fluorinated monoclinic HfO$_2$(001) with 7.6 × 10¹⁴ bridging F atoms/cm², surface Hf atom (bonded to 4 O and 2 F, and to N of the adsorbate; 1.0 Å below the adsorbate-free surface's top heavy atom) beside intact adsorbed pyridine, coverage 0.95 × 10¹⁴ cm⁻² by HSE06 ΔSCF on r²SCAN+rVV10 geometries (remark: its lab check passed, but had no case like this; one of several forms of this termination; the surface is metastable, as it has a lower form; less sure for a transition metal in a compound) → Hf 4f7/2 BE shift from the substrate signal 0.02 eV
non-crystalline SiO$_2$ carrying 4.1 OH per nm² of surface, Hf atom (bonded to 4 O, and to O of the surface) of intact adsorbed Hf(OEt)4, coverage 0.34 × 10¹⁴ cm⁻² by HSE06 ΔSCF on r²SCAN+rVV10 geometries (remark: not checked against measurements; one small patch, and a learned potential made the glass; the surface is metastable, as it has a lower form; at best metastable, as a reacted form is lower; less sure for a transition metal in a compound) → core-level Hf 4f7/2 binding-energy shift (relative to Hf bonded to 4 O in gaseous Hf(OEt)4) 0.37 eV
clean (110) surface of molybdenum, Hf atom (bonded to 4 N) of intact adsorbed Hf(NEt2)4, coverage 0.65 × 10¹⁴ cm⁻² by r²SCAN ΔSCF on r²SCAN+rVV10 geometries (remark: not checked against measurements; less sure for a transition metal in a compound) → core-level Hf 4f7/2 binding-energy shift (relative to Hf bonded to 4 N in gaseous Hf(NEt2)4, after adding the adsorbate-free surface's work function) 0.09 eV, initial-state part of the Hf 4f7/2 shift (relative to Hf bonded to 4 N in gaseous Hf(NEt2)4, after adding the adsorbate-free surface's work function) 2.45 eV, final-state (screening) part of the Hf 4f7/2 shift (relative to Hf bonded to 4 N in gaseous Hf(NEt2)4, after adding the adsorbate-free surface's work function) -2.36 eV
clean (110) surface of tantalum, Hf atom (in Cl3Hf; bonded to 3 Cl, and to 3 Ta of the surface) of the adsorbed product of the step HfCl4 → HfCl3* + Cl*, coverage 0.81 × 10¹⁴ cm⁻² by PBEsol ΔSCF on r²SCAN+rVV10 geometries (remark: not checked against measurements; the product may have lower forms; less sure for a transition metal in a compound) → XPS chemical shift of Hf 4f7/2 vs. Hf bonded to 4 Cl in HfCl$_4$(g) (adsorbate-free surface work function added) -4.03 eV
hydroxylated hexagonal La$_2$O$_3$(0001) with a surface OH concentration of 10.0 × 10¹⁴ cm⁻², Hf atom (bonded to 4 Cl, and to 2 O of the surface) of intact adsorbed HfCl4, coverage 0.83 × 10¹⁴ cm⁻² by HSE06 ΔSCF on r²SCAN+rVV10 geometries (remark: not checked against measurements; one of several forms of this termination; the surface is metastable, as it has a lower form; a bond of the surface opens; a little less sure, as it converged slowly; less sure for a transition metal in a compound) → E$_B$(Hf 4f7/2) − E$_B$(Hf 4f7/2 of Hf bonded to 4 Cl in gas-phase HfCl$_4$) -3.98 eV
bare β-Si$_3$N$_4$ (0001) surface, Hf atom (bonded to 4 N, and to 3 N of the surface) of intact adsorbed Hf(NEtMe)4, coverage 0.67 × 10¹⁴ cm⁻² by HSE06 ΔSCF on r²SCAN+rVV10 geometries (remark: not checked against measurements; the surface is metastable, as it has a lower form; partly dissociated, with a bond stretched by over 18%; less sure, as electrons probably drifted into a level that the hole pulls down; less sure for a transition metal in a compound) → Hf 4f7/2 XPS chemical shift vs. Hf bonded to 4 N in TEMAHf vapor 2.02 eV
clean CoSi$_2$(111) with the surface stacking sequence Si/Co/Si, Hf atom (bonded to 4 I, and to Co and 3 Si of the surface) of intact adsorbed HfI4, coverage 0.91 × 10¹⁴ cm⁻² by PBEsol ΔSCF on r²SCAN+rVV10 geometries (remark: not checked against measurements; at best metastable, as a reacted form is lower; less sure for a transition metal in a compound) → XPS chemical shift of Hf 4f7/2 vs. Hf bonded to 4 I in HfI$_4$(g) (adsorbate-free surface work function added) -2.10 eV
hydroxylated α-Al2O3(0001), with 15.3 bridging OH per nm², Hf atom (in Cl2Hf; bonded to 2 Cl, and to 3 O of the surface) of the adsorbed product of the step O-H* + O-HfCl3* → (O)2HfCl2* + HCl (earlier: HfCl4 binds at O-H and loses Cl as HCl), coverage 0.73 per nm² by PBEsol ΔSCF on r²SCAN+rVV10 geometries (remark: not checked against measurements; the product may have lower forms; less sure for a transition metal in a compound) → E$_B$(Hf 4f7/2) − E$_B$(Hf 4f7/2 of Hf bonded to 4 Cl in gas-phase HfCl$_4$) -3.56 eV